Computed values

B2 muriate of potash (Pm-3m, cubic) | Boltzmann equation in r2SCAN+rVV10 | mean lattice thermal conductivity in r2SCAN with dispersion forces at 300 K 2.59 W/(m K) [measured: KCl (NaCl type, Fm-3m): thermal conductivity = 6.69 W/(m K) (single crystal)]
CuAlGeTe4 (I-4) | Boltzmann equation in r2SCAN+rVV10 | mean lattice thermal conductivity in r2SCAN with dispersion forces at 300 K 5.37 W/(m K)
RbLaSe2 (R-3m), temperature: 300 | Boltzmann equation in r2SCAN+rVV10 | mean lattice thermal conductivity in r2SCAN with dispersion forces at 300 K 3.10 W/(m K) | lattice thermal conductivity in its worst direction at 300 K by the Boltzmann equation in r2SCAN 1.92 W/(m K) | ratio of the best direction's lattice thermal conductivity to the worst's at 300 K by the Boltzmann equation in r2SCAN 1.93 | mean width of the phonons, as a share of their frequency, at 300 K by the Boltzmann equation in r2SCAN 1.3 % | share of the lattice thermal conductivity that is tunnelling between modes at 300 K by the Boltzmann equation in r2SCAN 2 %
KLaSe2 (R-3m, rhombohedral), temperature: 300 | Boltzmann equation in r2SCAN+rVV10 | mean lattice thermal conductivity in r2SCAN with dispersion forces at 300 K 4.50 W/(m K) | lattice thermal conductivity in its worst direction at 300 K by the Boltzmann equation in r2SCAN 2.11 W/(m K) | ratio of the best direction's lattice thermal conductivity to the worst's at 300 K by the Boltzmann equation in r2SCAN 2.72 | mean width of the phonons, as a share of their frequency, at 300 K by the Boltzmann equation in r2SCAN 1.1 % | share of the lattice thermal conductivity that is tunnelling between modes at 300 K by the Boltzmann equation in r2SCAN 2 %